diffusion of the Ir self-interstitial along the coincidence interface of IrAl(110) with Ta-terminated WC-type TaN(0001), matched at 9:16 surface cells, rotated by 5.9°, TaN strained by -0.4% and -4.2%
functional: r²SCAN
remark: this method missed its lab check; an idealized interface; a path might leave an antisite behind; may depend on the cell's width
migration barrier in the easiest direction minus the bulk's, plus the segregation energy: -2.33 eV